Calculated properties

formula  symmetry  case  theory  remark  result
Ru  P63/mmc  O migration by the interstitial mechanism, at the highest saddle for diffusion in three dimensions, O next to 3 Ru  DFT (r2SCAN)  -  vibrational quantum of O for the lower of two modes orthogonal to the reaction coordinate (rigid host) 84 meV; higher vibrational energy ħω of O perpendicular to the migration path (host atoms fixed) 85 meV
V  Im-3m  oxygen interstitial defect (O<sub>i</sub>), most favorable position, O 6-fold coordinated by V  DFT (r2SCAN)  run without spin, though r2SCAN would give the crystal moments  O vibrational energy ħω (lowest of three modes, frozen host lattice) 54 meV; O LVM energy (middle of 3 modes, fixed host) 54 meV; energy of the highest of the three local vibrational modes of O in a frozen host lattice 84 meV
TiB<sub>2</sub>  P6/mmm  one O atom captured by the Ti monovacancy, O at a site neighboring 2 B  DFT (r2SCAN)  -  O vibrational energy ħω (lowest of three modes, frozen host lattice) 57 meV; O LVM energy (middle of 3 modes, fixed host) 67 meV; energy of the highest of the three local vibrational modes of O in a frozen host lattice 78 meV
ScAl  Pm-3m  one O atom captured by the Sc monovacancy, O with 2 Al and 3 Sc neighbors  DFT (r2SCAN)  -  O vibrational energy ħω (lowest of three modes, frozen host lattice) 40 meV; O LVM energy (middle of 3 modes, fixed host) 43 meV; energy of the highest of the three local vibrational modes of O in a frozen host lattice 74 meV
TaN  P-62m  O trapped at a vacancy of Ta, the lowest of the inequivalent Ta sites, O next to 3 Ta and 6 N  DFT (r2SCAN)  -  O vibrational energy ħω (lowest of three modes, frozen host lattice) 60 meV; O LVM energy (middle of 3 modes, fixed host) 83 meV; energy of the highest of the three local vibrational modes of O in a frozen host lattice 87 meV
Au  Fm-3m  oxygen interstitial defect (O<sub>i</sub>), most favorable position, O 4-fold coordinated by Au  DFT (r2SCAN)  -  O vibrational energy ħω (lowest of three modes, frozen host lattice) 47 meV; O LVM energy (middle of 3 modes, fixed host) 47 meV; energy of the highest of the three local vibrational modes of O in a frozen host lattice 47 meV
TiN  Fm-3m  oxygen interstitial defect (O<sub>i</sub>), most favorable position, O surrounded by 4 Ti and 4 N atoms  DFT (r2SCAN)  -  O vibrational energy ħω (lowest of three modes, frozen host lattice) 86 meV; O LVM energy (middle of 3 modes, fixed host) 86 meV; energy of the highest of the three local vibrational modes of O in a frozen host lattice 86 meV
Ag  Fm-3m  interstitial O, most stable site, O next to 6 Ag  DFT (r2SCAN)  -  O vibrational energy ħω (lowest of three modes, frozen host lattice) 41 meV; O LVM energy (middle of 3 modes, fixed host) 41 meV; energy of the highest of the three local vibrational modes of O in a frozen host lattice 41 meV
TaC  Fm-3m  oxygen diffusing interstitially, highest-energy TS for 3D migration, O coordination: 1 C + 3 Ta  DFT (r2SCAN)  -  vibrational quantum of O for the lower of two modes orthogonal to the reaction coordinate (rigid host) 81 meV; higher vibrational energy ħω of O perpendicular to the migration path (host atoms fixed) 81 meV
TiSi  Pnma  one O atom captured by the Ti monovacancy, O with 1 Si and 2 Ti neighbors  DFT (r2SCAN)  -  O vibrational energy ħω (lowest of three modes, frozen host lattice) 44 meV; O LVM energy (middle of 3 modes, fixed host) 46 meV; energy of the highest of the three local vibrational modes of O in a frozen host lattice 54 meV
Ti5Si3  P63/mcm  interstitial O, most stable site, O next to 6 Ti  DFT (r2SCAN)  -  O vibrational energy ħω (lowest of three modes, frozen host lattice) 43 meV; O LVM energy (middle of 3 modes, fixed host) 46 meV; energy of the highest of the three local vibrational modes of O in a frozen host lattice 46 meV
Pd<sub>2</sub>Si  P-62m  oxygen diffusing interstitially, highest-energy TS for 3D migration, O coordination: 1 Si + 1 Pd  DFT (r2SCAN)  -  O vibrational energy ħω (lowest of three modes, frozen host lattice) 50 meV; O LVM energy (middle of 3 modes, fixed host) 60 meV; energy of the highest of the three local vibrational modes of O in a frozen host lattice 85 meV
NbAl<sub>3</sub>  I4/mmm  oxygen interstitial defect (O<sub>i</sub>), most favorable position, O surrounded by 5 Al and 1 Nb atoms  DFT (r2SCAN)  -  O vibrational energy ħω (lowest of three modes, frozen host lattice) 33 meV; O LVM energy (middle of 3 modes, fixed host) 33 meV; energy of the highest of the three local vibrational modes of O in a frozen host lattice 56 meV
Al3Sc  Pm-3m  interstitial O, most stable site, O next to 3 Al and 1 Sc  DFT (r2SCAN)  -  O vibrational energy ħω (lowest of three modes, frozen host lattice) 50 meV; O LVM energy (middle of 3 modes, fixed host) 65 meV; energy of the highest of the three local vibrational modes of O in a frozen host lattice 65 meV
Hf  P6<sub>3</sub>/mmc  oxygen diffusing interstitially, at the highest-energy saddle point for 3D diffusion, O coordinated by 3 Hf  DFT (r2SCAN)  -  vibrational quantum of O for the lower of two modes orthogonal to the reaction coordinate (rigid host) 66 meV; higher vibrational energy ħω of O perpendicular to the migration path (host atoms fixed) 73 meV
AuAl<sub>2</sub>  Fm-3m  oxygen diffusing interstitially, at the highest-energy saddle point for 3D diffusion, O coordinated by 3 Al  DFT (r2SCAN)  -  vibrational quantum of O for the lower of two modes orthogonal to the reaction coordinate (rigid host) 38 meV; higher vibrational energy ħω of O perpendicular to the migration path (host atoms fixed) 75 meV
Cu  Fm-3m  oxygen diffusing interstitially, at the highest-energy saddle point for 3D diffusion, O coordinated by 4 Cu  DFT (r2SCAN)  -  vibrational quantum of O for the lower of two modes orthogonal to the reaction coordinate (rigid host) 68 meV; higher vibrational energy ħω of O perpendicular to the migration path (host atoms fixed) 68 meV
Nb  Im-3m  bound vacancy–oxygen pair, O at a site neighboring 5 Nb  DFT (r2SCAN)  -  O vibrational energy ħω (lowest of three modes, frozen host lattice) 51 meV; O LVM energy (middle of 3 modes, fixed host) 51 meV; energy of the highest of the three local vibrational modes of O in a frozen host lattice 52 meV
CoSi  P213  O trapped at a vacancy of Co, O next to 2 Si and 1 Co  DFT (r2SCAN)  -  O vibrational energy ħω (lowest of three modes, frozen host lattice) 56 meV; O LVM energy (middle of 3 modes, fixed host) 63 meV; energy of the highest of the three local vibrational modes of O in a frozen host lattice 68 meV
TiAl  P4/mmm  oxygen diffusing interstitially, highest-energy TS for 3D migration, O coordination: 2 Al + 2 Ti  DFT (r2SCAN)  run without spin, though r2SCAN would give the crystal moments  vibrational quantum of O for the lower of two modes orthogonal to the reaction coordinate (rigid host) 50 meV; higher vibrational energy ħω of O perpendicular to the migration path (host atoms fixed) 84 meV
Mo<sub>3</sub>Al  Pm-3n  oxygen diffusing interstitially, highest-energy TS for 3D migration, O coordination: 4 Mo + 1 Al  DFT (r2SCAN)  -  vibrational quantum of O for the lower of two modes orthogonal to the reaction coordinate (rigid host) 60 meV; higher vibrational energy ħω of O perpendicular to the migration path (host atoms fixed) 98 meV
Ni<sub>2</sub>Si  Pnma  oxygen diffusing interstitially, highest TS for [010] diffusion, O coordination: 1 Si + 2 Ni  DFT (r2SCAN)  -  vibrational quantum of O for the lower of two modes orthogonal to the reaction coordinate (rigid host) 52 meV; higher vibrational energy ħω of O perpendicular to the migration path (host atoms fixed) 86 meV
Ti  P63/mmc  O migration by the interstitial mechanism, at the highest saddle for diffusion in three dimensions, O next to 4 Ti  DFT (r2SCAN)  -  vibrational quantum of O for the lower of two modes orthogonal to the reaction coordinate (rigid host) 60 meV; higher vibrational energy ħω of O perpendicular to the migration path (host atoms fixed) 75 meV
CoAl  Pm-3m  one O atom captured by the Al monovacancy, O coordinated by 1 Co and 4 Al, one Co atom displaced from its own site onto the Al sublattice  DFT (r2SCAN)  run without spin, though r2SCAN would give the crystal moments  O vibrational energy ħω (lowest of three modes, frozen host lattice) 44 meV; O LVM energy (middle of 3 modes, fixed host) 50 meV; energy of the highest of the three local vibrational modes of O in a frozen host lattice 61 meV